Calculated properties

At the PBEsol level, Hf_Lu in hexagonal LuFrS2 [P6_3/mmc] (substituted fraction x = 1/8) shows a lattice constant a of 3.933 Å, a lattice constant c of 16.09 Å, a mean distance from the doped site to its 6 nearest neighbours of 2.596 Å and a change in volume per atom of -1.680 %.
According to r2SCAN+SOC, Zr substituting for Hf in HfMoN [P4/nmm] (12.5% Zr) has a density of states within about 0.4 eV of the Fermi level of 0.383 states/eV per atom.
According to r²SCAN, Ge_Sn⁰ (site 2 of 5) in triclinic Sn5Ge2Si5 [P1] (relative to the pure elements, supercell of 24 atoms) has a formation energy of 0.0 eV.
According to PET-OMAD-S (machine-learned potential), orthorhombic ordered Hf0.5Zr0.5Zn2 [Immm] has a formation energy of -0.3 eV/atom.
According to HSE06, orthorhombic PbIn3Ru2 [Fmmm] has a density of states within about 0.4 eV of the Fermi level of 0.403 states/eV per atom and a highest zone-centre vibration of the computed cell of 237.1 cm⁻¹.
At the PBEsol level, a neutral Al-on-Zr antisite in Zr2VAl3 [R-3m] (24-atom cell, from the pure elements) shows a formation energy of 0.7 eV.
At the HSE06 level, tetragonal Be4B [P4/nmm] shows a density of states within about 0.4 eV of the Fermi level of 0.070 states/eV per atom.
According to r²SCAN, N_i⁰ in tetragonal Zr4N3 [I4/mmm] (calculated in a cell of 35 atoms) has a density of states within about 0.4 eV of the Fermi level of 0.399 states/eV per atom.
At the mBEEF level, orthorhombic ordered Ga0.75Al0.25Sb [C222_1] shows a computed widest gap near the Fermi level of 0.578 eV and a computed gap between filled and empty levels of 0.578 eV.
At the HSE06 level, V_Nb⁰ (site 2 of 3) in monoclinic Nb3Hf5CN7 [Pm] (relative to the pure elements, supercell of 32 atoms) (remark: doubtful: it includes the strain energy of another functional's geometry) shows a formation energy of 1.9 eV.
At the PET-OMat-S (machine-learned potential) level, cubic ordered PtIn0.5Ga1.5 [Pn-3m] shows a formation energy of -0.5 eV/atom.
At the MACE-MPA-0 (machine-learned potential) level, orthorhombic Hf2B3C [Imm2] shows a shear modulus (Hill average) of 191.4 GPa, a Young's modulus (Hill average) of 453.3 GPa, a highest zone-centre vibration of the computed cell of 694.1 cm⁻¹, a Poisson's ratio (Hill average) of 0.184, a longitudinal speed of sound in a polycrystal of 6.477 km/s and a transverse speed of sound in a polycrystal of 4.030 km/s.
At the r²SCAN level, the (010) surface plane of orthorhombic Ni2ZrMg [Amm2] (slab thickness = 8.4 Å) shows a surface energy of 1.7 J/m2.
According to WC, Re_W in tetragonal CrMo2W [P4mm] (substituted fraction x = 1/8) (remark: doubtful: it includes the strain energy of another functional's geometry) has a substitution energy of 0.1 eV.
According to PBEsol, a 2D form of Ge4S6TeSe has a formation energy of -0.2 eV/atom.
At the r²SCAN level, the (110) surface plane of tetragonal CrMo4V4 [I4/mmm] (slab thickness = 6.4 Å) shows a work function of 4.7 eV.